Calculated properties

Task: estimate the PET-OMat-S (machine-learned potential) result for GaAl₃N₄ [P4̄3m] (-0.8% biaxial strain parallel to (001)).
Answer: total energy per atom referenced to zero strain 1.234 meV per atom and half-trace of the in-plane stress tensor (compression negative) -2.314 GPa